Simulation summary

| Formula | Functional | Softest optical mode frequency at q = 0 (negative if unstable) [cm^-1] | ⟨ε∞⟩ | Long-wavelength refractive index n∞ averaged over polarisation directions | Optical anisotropy Δn (ne − no) | experiment |
|---|---|---|---|---|---|---|
| 8H-ZnS | r²SCAN | 33.79 | 5.424 | 2.329 | 0.006 | ZnS (phase not stated): refractive index 2.35 (nominal, over 0.4-20 um); ZnS (wurtzite, P63mc): size of the birefringence 0.004 (single crystal, at 1400 nm); ZnS (zincblende, F-43m): electronic permittivity 5.14 |